Computed values

rhombohedral Ti2Be17 (R-3m), r2SCAN lattice parameters and atomic positions by PBEsol -> ρ₀λ product along a (constant mean free path approximation) 17.3 ×10⁻¹⁶ Ω m², (ρ₀λ)_c, constant mean free path 18.1 ×10⁻¹⁶ Ω m², ρλ product (constant mean free path, from the direction-averaged conductivity) 17.5 ×10⁻¹⁶ Ω m²
aqueous cleavage of the Ti-N bond of Ti(OH)3-NHTi(OH)3 (a cluster model of the oxidised surface of a nitride of Ti) by oxalic acid, 1 M etchant, 3 more waters treated explicitly, bond from the metal to the incoming group forms first by ωB97M-V/C-PCM//B3LYP-D4 (remark: this method missed its lab check; includes the metal's uptake of water; the metal may hold too few waters; forms with a further bridge, which can be much lower, were left out) -> Gibbs energy change ΔG for forming the prereaction complex from the separated reactants at 25 °C 0.3 kJ mol⁻¹, G(TS1) − G(separated reactants) for Ti–O bond formation with H transfer at 25 °C -5.0 kJ mol⁻¹, Gibbs free energy of the first intermediate (bond intact, new non-water ligand on the metal) relative to the separated reactants at 25 °C -24.6 kJ mol⁻¹, ΔG‡(TS2) with respect to the separated reactants for Ti–O bond formation at 25 °C -7.2 kJ mol⁻¹, relative Gibbs energy ΔG of INT2 (bond uncleaved, incoming non-water group bound to the metal, 25 °C, separated reactants as zero) -102.5 kJ mol⁻¹, ΔG(separated reactants → product complex) at 25 °C -137.4 kJ mol⁻¹
amorphous InGaZnO4, O atom (bonded to 2 Ga and 1 Zn; 2.83 Å from the defect) at an O vacancy holding two H (charge 0; as two H on metals; the missing O was bonded to 1 In, 1 Ga and 1 Zn; nearest metals Ga at 1.9 Å, Zn at 2.3 Å, In at 2.5 Å, Ga at 2.8 Å and Ga at 3.1 Å) by LAK on r²SCAN geometries (remark: such values missed their lab check; a learned potential made the glass; includes a lasting rearrangement of the glass) -> ¹⁷O QCC (C_Q) 5.70 MHz
the reaction SiClF2* → SiF2* + Cl* on Si-terminated tetragonal MoSi2(112) by optB88-vdW//rev-vdW-DF2 (remark: the same calculation in rev-vdW-DF2 missed its lab check; the saddle has no imaginary mode on a rigid slab) -> Ea from the adsorbed reactant 0.31 eV